Calculated properties

compound & space group & case & theory & result \\
\hline
Cs4BeAs2 & R-3m & - & r2SCAN meta-GGA & calculated Kane energy parameter of the lowest vertical band-to-band transition 0.00 eV \\
AsSeI & P2$_{1}$/c & - & r2SCAN+rVV10 & calculated Kane energy parameter of the lowest vertical band-to-band transition 0.56 eV \\
K$_{4}$MgMoN$_{4}$ & I222 & gap: HSE06, wavelength: 589, thickness: 500 & DFT (PBEsol) & calculated Kane energy parameter of the lowest vertical band-to-band transition 0.60 eV \\
rhombohedral GeSe & R3m & - & r2SCAN+rVV10 & calculated Kane energy parameter of the lowest vertical band-to-band transition 1.20 eV; calculated offset of the absorption edge above E$_{g}$ 0.09 eV \\
LiAlC & R-3m & - & r2SCAN meta-GGA & calculated Kane energy parameter of the lowest vertical band-to-band transition 0.00 eV \\
alpha-GeTe & R3m & - & r2SCAN+rVV10 & calculated Kane energy parameter of the lowest vertical band-to-band transition 4.38 eV \\
GaTeCl & Pnnm & - & r2SCAN+D4 & calculated Kane energy parameter of the lowest vertical band-to-band transition 6.40 eV \\
NaInTe2 & I4/mcm & - & r2SCAN+rVV10 & calculated Kane energy parameter of the lowest vertical band-to-band transition 0.00 eV; calculated offset of the absorption edge above E$_{g}$ 0.99 eV \\